DFT results

[DFT (r2SCAN)] a-HfO₂/a-InGa₃Zn₂O₈ interface with a nearby oxygen vacancy, 2.6 Å into the amorphous InGa3Zn2O8 from interface 2, total charge +2, reaction: H in the O vacancy + H on a nearby anion → the vacancy + H2 (remark: one path at one site in one model; the reactants have a lower arrangement; only H's modes are counted; not checked against measurements): zero-point energy of the transition state minus that of the reactant state, with hydrogen = -0.110 eV, zero-point energy contribution to the forward reaction barrier for deuterium = -0.078 eV, zero-point vibrational energy correction to the reverse activation barrier, ordinary hydrogen (¹H) = -0.025 eV, zero-point contribution to the barrier of the back reaction with deuterium = -0.017 eV, reaction-energy shift from zero-point motion for ¹H = -0.085 eV, change in reaction energy due to zero-point energy, deuterated = -0.060 eV
[PBE0-D3(BJ)//ωB97X-D3(BJ)] the gas-phase dissociative ionization e⁻ + GeBr2I2 → GeBrI2 + Br⁺ + 2 e⁻ (remark: not checked against measurements): thermochemical threshold at 0 K = 14.68 eV